Formula; Symmetry; System; Functional; Remark; Result
YAl; Pm-3m; -; DFT (PBEsol); -; "N(E) within ~0.2 eV of EF 0.355 states/eV per atom; ⟨vF⟩ 5.425 10⁵ m/s; directionally averaged bare plasma frequency 3.600 eV; orientationally averaged ρλ figure of merit 23.38 10⁻¹⁶ Ω m²"
Sn₃Se₄Te₂; P3̄m1, trigonal; -; r²SCAN+rVV10; -; N(E) within ~0.2 eV of EF 0.163 states/eV per atom
PdCuGa2; P4/mmm; -; SCAN+rVV10; -; "N(E) within ~0.2 eV of EF 0.207 states/eV per atom; ⟨vF⟩ 11.41 10⁵ m/s"
hafnium germanate (HfGeO₄); Cmmm, orthorhombic; +2% (001) biaxial strain; DFT (PBEsol); without LO-TO splitting; maximum zone-center phonon frequency (no LO-TO splitting) 760 cm^-1